Simulation summary

DFT (PBEsol) predicts that Ta at the [001] Σ13 (320) symmetric tilt grain boundary in fcc Cu (0.69 nm² per solute atom) (remark: the same calculation in r2SCAN missed its lab check) has a segregation energy from a substitutional site in bulk Cu (negative if bound) (most stable site) of -0.81 eV.